Computed values

compound	case	theory	remark	result
amorphous In-Zn mixed oxide with a molar In-to-Zn ratio of 1:3	O atom (bonded to 3 In and 1 Zn at 2.16 to 2.28 Å), defect-free, quenched sample 4	LAK on r2SCAN geometries	such values missed their lab check; a learned potential made the glass	¹⁷O QCC (C_Q) -2.20 MHz
In-Ga-Zn oxide (amorphous, 4:1:1 metal atomic ratio)	O atom (bonded to 3 In; 3.76 Å from the defect) at interstitial H (charge -1; as H on metal; nearest metals Zn at 1.7 Å, Ga at 1.7 Å, Zn at 2.3 Å, Zn at 2.7 Å and Ga at 3.1 Å)	LAK on r2SCAN geometries	such values missed their lab check; a learned potential made the glass; usually not the lowest form at this charge	¹⁷O QCC (C_Q) 3.78 MHz
In-Ga-Zn oxide (amorphous, 2:1:1 metal atomic ratio)	O atom (bonded to 3 In and 1 Zn; to 2 In and 1 Zn without the defect; 3.32 Å from the defect) at an O vacancy (charge +2; the missing O was bonded to 3 In and 1 Zn; nearest metals In at 2.1 Å, In at 2.4 Å, Zn at 2.5 Å, In at 2.8 Å and Zn at 3.1 Å)	LAK on r2SCAN geometries	such values missed their lab check; a learned potential made the glass; includes a lasting rearrangement of the glass	¹⁷O QCC (C_Q) 3.66 MHz
a-InGaZnO$_4$ model prepared by cooling at 3 K/ps	O atom (bonded to 1 Ga and 2 Zn at 1.85 to 2.07 Å), defect-free, quenched sample 5	LAK on r2SCAN geometries	such values missed their lab check; a learned potential made the glass	¹⁷O QCC (C_Q) 4.48 MHz
In$_2$O$_3$ (amorphous)	O atom (bonded to 4 In at 2.13 to 2.35 Å) (the lower in coupling of 2 such), defect-free, quenched sample 1	DFT-r2SCAN	such values missed their lab check; a learned potential made the glass	¹⁷O QCC (C_Q) -2.12 MHz; EFG asymmetry parameter η 0.62
amorphous In-Ga oxide (In:Ga = 1:1)	O atom (bonded to 1 In and 2 Ga at 1.86 to 2.07 Å), defect-free, quenched sample 1	HSE06 on r2SCAN geometries	such values missed their lab check; a learned potential made the glass	¹⁷O QCC (C_Q) 5.94 MHz
In-Ga-Zn oxide (amorphous, 1:1:2 metal atomic ratio)	O atom (bonded to 2 In and 2 Zn; 2.66 Å from the defect) at an O vacancy (charge 0; the missing O was bonded to 3 In and 1 Zn; nearest metals In at 1.8 Å, Zn at 1.8 Å, In at 2.2 Å, In at 2.9 Å and Zn at 3.7 Å)	LAK on r2SCAN geometries	such values missed their lab check; a learned potential made the glass	¹⁷O QCC (C_Q) -2.94 MHz
amorphous Ga2O3	O atom (bonded to 3 Ga; 3.15 Å from the defect) at an O vacancy holding two H (charge 0; as two H on metals; the missing O was bonded to 3 Ga; nearest metals Ga at 1.7 Å, Ga at 1.9 Å, Ga at 2.1 Å, Ga at 2.9 Å and Ga at 3.2 Å)	HSE06 on r2SCAN geometries	such values missed their lab check; a learned potential made the glass	¹⁷O QCC (C_Q) 6.52 MHz